Simulation summary

Compound	Space group	Case	Functional	Calculated VBM–CBM gap [eV]
InAl4AsSb4	Imm2	-	HSE06	1.62
AgAu2AsS4	Pmn2_1, orthorhombic	-	B1WC	1.75
Al3In3P2Bi3Sb	Pmm2, orthorhombic	-	HSEsol	0.00
CO2-III	Cmce, orthorhombic	-	rVV10	6.24
ordered Cd0.25Hg0.75S0.5Te0.25Se0.25	Amm2, orthorhombic	-	PBEsol	0.00
C7H9NO6S	P-1	at 0.5 GPa	HSE06+D3(BJ)	4.23
Ta2MnPt9 intermetallic	P4/mmm, tetragonal	-	r2SCAN+SOC	0.00
MgSnS3 (magnesium tin sulfide)	R-3, rhombohedral	-	PBE0	3.08
BiNi2GaO6 (bismuth nickel gallium oxide)	R3, rhombohedral	-	HSE06	1.09
BeZn3Se4 (beryllium zinc selenide)	P-43m, cubic	-	PBEsol	1.85
Hg3Zn4Te7 (mercury zinc telluride)	R3m, rhombohedral	R3m order with 14% unlike pairs	GW (G0W0@r2SCAN)	0.64
SnCdTeSe	P4/mmm, tetragonal	at 3 GPa	PBEsol	0.00